- Ca (Im-3m): PET-OMAD-S (machine-learned potential) bulk modulus B<sub>0</sub> 17 GPa [experiment: Ca (Fm-3m): bulk modulus 17.6 GPa]
- CaPbHfTiO6 (I-4), +1% biaxial strain in the (110) plane: GGA-PBE total energy per atom referenced to zero strain 2.220 meV atom⁻¹, mean biaxial stress (tension positive) 2.780 GPa